Computed values

r²SCAN run on BiEuSr2O6 (space group R-3) finished: minimum Bi–O interatomic distance = 2.10 Å, minimum Eu–O interatomic distance = 2.28 Å, minimum Sr–O interatomic distance = 2.50 Å
r²SCAN run on Cu3Ga7 (space group Im-3m) finished: 450 nm reflectance = 78 %, 550 nm reflectance = 76 %, 633 nm reflectance = 77 %, 650 nm reflectance = 78 %
r²SCAN run on RuMgO4 (space group P2/c) finished: average Bader volume of Mg = 4.7 Å3, average Bader volume of Ru = 9.4 Å3, average Bader volume of O = 12.6 Å3
r²SCAN run on MnFe (space group Imma) finished: real permittivity ε′ at 633 nm = -4.1, imaginary part of the dielectric constant at a wavelength of 633 nm = 24